Calculated properties

three-reactant thermal ALD of rhodium on the Rh(111) facet, with a Rh(CH2CHCH2)(CO)2 dose, then an O2 dose, then a NH3 dose, doses: 10 Pa for 2 s then 100 Pa for 10 s then 100 Pa for 10 s, with 5 s purges / a mean-field microkinetic model on r2SCAN+rVV10//rev-vdW-DF2 (worse than guessing on published processes) (remark: this model missed its lab check; depends on steps whose barriers are unknown; the model has no sink for the precursor's carbon, so any that stays limits growth; no sign that the precursor is stable; the slab's lower magnetic state isn't used) / upper bound of the ALD temperature window, 50–400 °C scan: 250 °C
AB-type thermal ALD process for Ir on Ir(111) (A = [Ir(chd)(EtCp)], B = NH3), doses: 10 Pa for 2 s then 100 Pa for 10 s, with 5 s purges, chd: 1,3-cyclohexadiene / a mean-field microkinetic model on optB88-vdW//rev-vdW-DF2 (worse than guessing on published processes) (remark: this model missed its lab check; the model has no sink for the precursor's carbon, so any that stays limits growth; no sign that the precursor is stable) / upper bound of the ALD temperature window, 50–400 °C scan: 400 °C
Ru(acac)3/O2 thermal ALD process for Ru on Ru(10-15), doses: 10 Pa for 2 s then 100 Pa for 10 s, with 5 s purges, acac: acetylacetonate / a mean-field microkinetic model on r2SCAN+rVV10//rev-vdW-DF2 (worse than guessing on published processes) (remark: this model missed its lab check; every site acts as a step edge in the model; the precursor already loosens a ligand as it lands; the model has no sink for the precursor's carbon, so any that stays limits growth; no sign that the precursor is stable; saturation is unsure, as dense layers rebuild the surface) / upper bound of the ALD temperature window, 50–400 °C scan: 400 °C